Computed values

We ran r2SCAN+rVV10 on bis(ethylcyclopentadienyl)ruthenium adsorbed on a full inhibitor layer of trimethoxy(propyl)silane (bound by Si(nPr)(OMe)3 → SiC5H13O2* + CH2O* + ½ H2; 2.0 per nm²) on bare Mo(110) surface (1.54 nm² of surface per supercell) and found that its smallest adsorbate–inhibitor H–H separation is 2.01 Å, its elevation of the precursor's Ru above the highest non-hydrogen atom of the undisturbed layer is 1.4 Å and its Bader charge of the adsorbate is 0.01 e. We ran r2SCAN on an O atom (bonded to 2 In and 2 Ga; 3.30 Å from the defect) at an O vacancy holding one H (charge -1; as H on metal; the missing O was bonded to 2 In and 1 Zn; nearest metals In at 1.9 Å, In at 2.0 Å, In at 2.6 Å, Ga at 3.2 Å and Ga at 3.3 Å) in InGaZnO4 quenched into the amorphous state at 270 K ps⁻¹ (remark: such values missed their lab check; a learned potential made the glass; metals trap two of the electrons, and in HSE06 such forms are almost never as stable as charge +1; includes a lasting rearrangement of the glass) and found that its NQCC C_Q for ¹⁷O is 3.22 MHz and its EFG asymmetry parameter η is 0.76. We ran scalar-relativistic r2SCAN on a two-atom system of uncharged In and Cs in free space (lab energies for In on stationary Cs, classical scattering off the repulsive wall of the lowest electronic state found) (remark: not checked against measurements) and found that its cross-section for nuclear stopping at an energy of 186 eV is 549 eV Å², its cross-section for nuclear stopping at an energy of 559 eV is 1040 eV Å², its cross-section for nuclear stopping at an energy of 1864 eV is 1960 eV Å² and its cross-section for nuclear stopping at an energy of 5592 eV is 3130 eV Å². When H(i)-N(O) in hexagonal lanthanum(III) oxide in P-3m1 (lowest-energy structure taken separately for each charge) is calculated with HSE06 (remark: not checked against measurements), the lowest eigenvalue of the elastic dipole tensor in charge state 0 (positive for lattice expansion) is 3.5 eV, the second-largest principal component of the elastic dipole tensor for charge state 0 (positive if the defect expands the lattice) is 5.3 eV and the largest eigenvalue of the defect force-dipole tensor at charge 0 (positive when the defect expands the lattice) is 5.3 eV. We ran ωB97M-V/SMD//B3LYP-D4 on the aqueous cleavage of the Si-Si bond of SiH3-SiH3 (a cluster model of silicon) by HF with acetic acid (adduct-free direct pathway, 1 M etchant as a preformed complex, 3 added explicit waters) (remark: this method missed its lab check; the change with temperature is unreliable) and found that its Δ‡G at 80 °C (greatest increase from the reactants or any preceding local minimum) is 110.8 kJ mol⁻¹ and its log10 of the Eyring rate constant per bond (s⁻¹) at 80 °C and 1 M preassociated etchant is -3.5. When the gas-phase dissociation N2 → N + N (parent molecule: nitrogen) is calculated with ωB97M-V//ωB97X-D3(BJ) (remark: not checked against measurements), the D_0 is 9.81 eV. When a two-atom system of uncharged Al and As in free space (head-on impact, CM-frame energies, lowest electronic state obtained) is calculated with scalar-relativistic ωB97M-V (remark: not checked against measurements), the distance of closest approach r0 at E = 1 eV is 1.767 Å, the distance of closest approach r0 at E = 3 eV is 1.658 Å, the distance of closest approach r0 at E = 10 eV is 1.457 Å, the distance of closest approach r0 at E = 30 eV is 1.205 Å, the distance of closest approach r0 at E = 100 eV is 0.914 Å and the distance of closest approach r0 at E = 300 eV is 0.693 Å. We ran LDA on polar o-ZrO2 with 12.5% of the cations replaced by Lu and 3.12% of the O sites left vacant as compensation (fully relaxed (zero stress), one Zr28Lu4O62 SQS realization, single ferroelectric domain, Voigt axes 1 ∥ long lattice vector and 3 ∥ P counted from fluorite) (remark: not checked against measurements; the polar phase is strongly distorted; functionals disagree widely; the atoms moved further after the cell was relaxed, which leaves some stress) and found that its effective piezoelectric coefficient d33,f of a clamped film along c is 7.18 pm/V. We ran ωB97X-D3(BJ) on gaseous C2F4⁺ (doublet, cation of: tetrafluoroethylene) and found that its d(C-F) is 1.263 Å and its R_C–C is 1.417 Å. We ran rev-vdW-DF2 on the reaction CH3CHC(O)CHC* + O* → CH3CC(O)CHC* + OH* on the Ru(0001) surface and found that its d(C–H) at the transition state for the bond being cleaved is 1.63 Å, its hydrogen-oxygen distance in the activated complex (bond being formed) is 1.29 Å, its magnitude of the TS imaginary frequency with the slab atoms held fixed is 1576 1/cm, its net Bader charge of the adsorbate at the transition state is -1.76 e and its zero-point energy correction to the forward activation energy is -0.18 eV. We ran HSE06 on r2SCAN geometries on a Ga atom (bonded to 4 O; 2.85 Å from the defect) at an O vacancy (charge +2; the missing O was bonded to 1 In and 2 Ga; nearest metals Ga at 1.8 Å, In at 2.3 Å, Ga at 2.7 Å, Ga at 2.8 Å and In at 3.2 Å) in amorphous oxide of In and Ga in the atomic ratio 1:1 (remark: such values missed their lab check; a learned potential made the glass; includes a lasting rearrangement of the glass) and found that its C_Q(⁷¹Ga) is -16.6 MHz. We ran PBEsol on RP-structured Ca4Ti3O10 (P21/c, zero stress, ideal RP cell axes, a ≤ b) (remark: not checked against measurements; the Ruddlesden-Popper cell can't hold tilts that may lower it) and found that its average bond angle at anions shared by neighboring octahedra is 155.1 ° and its max(abs(α − 90°), abs(β − 90°), abs(γ − 90°)) is 0.7 °.